CrN₂Ti [P4/mmm, #123] / DFT (PBEsol) / magnetic moment 0.59 μ_B/atom
CeOSe [F-43m] / PBE+D3(BJ) / directional harmonic mean hole mass ⟨1/mh*⟩⁻¹ 1.212 m_e
CGeSnTi [Pmm2, #25] / MACE-MPA-0 (machine-learned potential) (remark: doubtful: it relaxed to a cell whose proportions differ from the given one's by over 8%; without LO-TO splitting) / highest phonon wavenumber at q = 0 (without LO–TO splitting) 547 cm-1
cubic potassium niobate / PET-MAD-S 1.6 (machine-learned potential) (remark: without LO-TO splitting) / highest phonon wavenumber at q = 0 (without LO–TO splitting) 445 cm-1; vs measured: highest zone-centre phonon 815 cm⁻¹ (cubic, 1180 K, LO3 mode, IR reflectance)